Crystal  Space group  Method  Lowest optical phonon at the zone centre (negative if imaginary) [cm⁻¹]
TiZrRuN₃  P3m1, No. 156  PET-OMat-S (machine-learned potential)  73.31